When gold adatom on a single layer of SnO in vacuum, with no substrate is calculated with r2SCAN+rVV10 + SOC (remark: such values missed their lab check), the transition level above valence band (+2/+1) is -0.64 eV, the transition level below conduction band (+2/+1) is 4.04 eV, the transition level relative to the vacuum level (+2/+1) is -6.50 eV, the transition level above valence band (+1/0) is 1.08 eV, the transition level below conduction band (+1/0) is 2.33 eV and the transition level relative to the vacuum level (+1/0) is -4.78 eV.

We ran G0W0 from r2SCAN + r2SCAN relaxation energies on a gold dopant on a gallium site (AuGa) in GaAs (remark: spin-orbit coupling matters here, and is left out; less sure for a partly filled d or f shell; not converged with the cell's size; not checked against measurements) and found that its transition level above valence band (-1/-2) is 0.87 eV.

When a carbon dopant on an oxygen site (CO) in o-HfO2 (space group Pca21, #29) (on the 4a site with 4 Hf + 3 O neighbours at a mean 2.33 Å) is calculated with HSE06 (remark: the host's gap may be too narrow), the transition level above valence band (+4/+3) is 2.90 eV, the transition level below conduction band (+4/+3) is 3.17 eV, the transition level above valence band (-1/-2) is 3.09 eV and the transition level below conduction band (-1/-2) is 2.98 eV.

We ran HSE06 + a hydrogenic model with r2SCAN's band mass on a silver interstitial (Ag_{i}) in InP (remark: a lower state may be missing; less sure for a partly filled d or f shell; this method missed its lab check) and found that its transition level above valence band (+1/0) is 1.42 eV and its transition level below conduction band (+1/0) is 0.00 eV.

When a sodium dopant on a gallium site (NaGa) in GaN (net spin 1 μB at charge -1 and 0 μB at charge -2) is calculated with HSE06, the transition level above valence band (-1/-2) is 1.25 eV and the transition level below conduction band (-1/-2) is 1.96 eV.

We ran r2SCAN on an extra Cu atom in amorphous GeSe (mean over cells' lowest sites) (remark: not checked against measurements; a learned potential made the glass) and found that its transition level above valence band (+1/-1) is 0.46 eV.

When B on Mg's site next to F on O's site in MgO (space group Fm-3m) (in its lowest form at each charge) is calculated with HSE06 (remark: not checked against measurements), the transition level above valence band (+2/+1) is 5.20 eV, the pressure coefficient of the transition level's height above the valence band (+2/+1) is -15 meV/GPa and the pressure coefficient of the transition level's depth below the conduction band (+2/+1) is 80 meV/GPa.

We ran HSE06 on F on O's site next to interstitial H in rhombohedral LaAlO3 (space group R-3c) (in its lowest form at each charge) (remark: the pair may not be bound; not checked against measurements) and found that its transition level above valence band (+2/0) is 3.85 eV.

We ran DD-RSH-CAM on O on S's site in zinc-blende CdS (space group F-43m) and found that its transition level above valence band (+2/0) is 0.33 eV and its transition level below conduction band (+2/0) is 2.35 eV.

We ran r2SCAN with HSE06 band edges on a nickel interstitial (Ni_{i}) in cubic perovskite TiSrO3 (remark: a lower state may be missing; less sure for a partly filled d or f shell; the host's gap is unsure) and found that its transition level above valence band (+4/+3) is 0.64 eV, its transition level below conduction band (+4/+3) is 2.70 eV, its transition level above valence band (+3/+2) is 0.90 eV and its transition level below conduction band (+3/+2) is 2.44 eV.

When a vacancy of B in free-standing monolayer h-BN is calculated with dielectric-dependent range-separated hybrid r2SCAN (remark: such values missed their lab check), the transition level above valence band (0/-1) is 3.62 eV, the transition level relative to the vacuum level (0/-1) is -4.22 eV, the transition level above valence band (-1/-2) is 7.45 eV and the transition level relative to the vacuum level (-1/-2) is -0.40 eV.

When isolated In adatom on an unsupported 1T-HfS2 monolayer is calculated with r2SCAN+rVV10 + SOC (remark: such values missed their lab check), the transition level above valence band (+2/+1) is -0.77 eV, the transition level below conduction band (+2/+1) is 2.33 eV and the transition level relative to the vacuum level (+2/+1) is -7.41 eV.

When a copper dopant on a hafnium site (CuHf) in ZrHfO4 (space group P-1, #2) (an ordered alloy) is calculated with HSE06 (remark: less sure for a partly filled d or f shell; the carriers may be the host's own; a charge may not be stable; the host's gap may be too narrow; this method missed its lab check), the transition level above valence band (+3/+1) is 0.53 eV and the transition level below conduction band (+3/+1) is 4.92 eV.

When a tantalum dopant on an indium site (TaIn) in InAs is calculated with r2SCAN+rVV10 with HSE06 band edges (remark: spin-orbit coupling matters here, and is left out; less sure for a partly filled d or f shell; this method missed its lab check), the transition level above valence band (+2/+1) is 0.38 eV and the transition level below conduction band (+2/+1) is 0.05 eV.

When a sodium interstitial (Na_{i}) in cubic Sc2O3 is calculated with r2SCAN with HSE06 band edges (remark: a lower state may be missing; the carriers may be the host's own; the host's gap may be too narrow; the carriers probably lie mostly on the host's atoms), the transition level above valence band (+1/0) is 4.92 eV and the transition level below conduction band (+1/0) is 0.77 eV.

We ran HSE06 on a molybdenum dopant on an indium site (MoIn) in bixbyite In2O3 (space group Ia-3, #206) (in its lowest form at each charge) (remark: not checked against measurements) and found that its transition level above valence band (+2/+1) is 2.29 eV, its pressure coefficient of the transition level's height above the valence band (+2/+1) is -11 meV/GPa and its pressure coefficient of the transition level's depth below the conduction band (+2/+1) is 48 meV/GPa.